DFT results

Task: estimate the GGA-PBEsol result for Mo7Ag (P4/mmm, tetragonal) (remark: without LO-TO splitting).
Answer: ω_max(Γ) 278 cm^-1

Task: estimate the MACE-MPA-0 (machine-learned potential) result for MoW3 (P4/mmm).
Answer: formation energy from the elements 0.00 eV atom⁻¹

Task: estimate the r2SCAN+SOC result for ordered InAs0.8Sb0.2 (I-4, tetragonal).
Answer: formation energy from the elements -0.36 eV atom⁻¹

Q: What does rMS-RPBEl give for CoAsO4 (C2/m) (at 6 GPa)?
A: The computed direct band gap is 2.080 eV.